DFT results

## tetragonal HfH2
r²SCAN results
G-modulus: 24 GPa
elastic modulus (E): 70 GPa

## ScMn2Ge in Fm-3m
a learned potential, on a structure that the potential relaxed and DFT didn't results
mean atomic volume of the structure optimised with a machine-learned potential and not with DFT: 14.15 Å3/atom
formation energy from a machine-learning potential on its own relaxed structure without DFT relaxation: -0.126 eV per atom
MLP-predicted formation energy with respect to competing phases for a structure relaxed by the MLP only, without DFT: 340 meV atom⁻¹

## hexagonal LuSF in P6_3/mmc
HSE06 results
calculated direct gap Eg^dir: 4.54 eV

## tetragonal UPt2AlSi in P4/nmm
r²SCAN results
density ρ: 12.63 g/cm^3
formation energy ΔEcp relative to the most competing phases: 20 meV atom⁻¹
energy of cohesion: 5.99 eV per atom
total density of states (TDOS) at EF: 0.86 per eV per atom